Formula & Space group & Case & Method & Formation energy per atom [eV/atom] & observed \\
\hline
BiCoIrO6 & P312 & - & DFT (r2SCAN) & -1.1 & - \\
CuCsO & #63 & - & DFT (r2SCAN) & -1.1 & - \\
BiPa4Te3 & Im-3m & no spin & DFT (r2SCAN) & -0.6 & - \\
CrMgO$_4$ & #82 & - & r2SCAN+U & -2.1 & CrMgO4 (phase not stated): formation enthalpy = -321.1 kcal/mol (298 K) \\
Ti5CrSb2 & I4/mcm & - & DFT (r2SCAN) & -0.4 & - \\
Mn4Ni4SnAs3 & Pm & - & DFT (r2SCAN) & -0.3 & - \\
Bi$_3$Th$_5$Lu & #139 & - & r2SCAN+rVV10 & -0.5 & - \\
SrGeB$_2$O$_6$ & #205 & non-spin-polarized & DFT (r2SCAN) & -2.5 & - \\
Hg$_3$Te$_2$Cl$_2$ & #199 & - & r2SCAN+D3 & -0.6 & - \\
RuSr$_3$NaO$_6$ & #167 & - & DFT (r2SCAN) & -2.4 & - \\
FeLiIO$_6$ & #149 & - & DFT (r2SCAN) & -1.0 & - \\
RhFe$_3$N$_4$ & #121 & - & DFT (r2SCAN) & 0.1 & - \\
MnCs$_2$O$_3$ & #63 & - & r2SCAN+U & -1.7 & - \\
BaAgInP2 & I-4m2 & - & r2SCAN+rVV10 & -0.6 & - \\
SiS$_2$ & #92 & - & rev-vdW-DF2 & -0.6 & SiS2 (Ibam): formation enthalpy = -250.6 kJ/mol, or -0.8658 eV/atom (298 K) \\
Li$_5$SbS & #109 & - & r2SCAN+rVV10 & -1.0 & - \\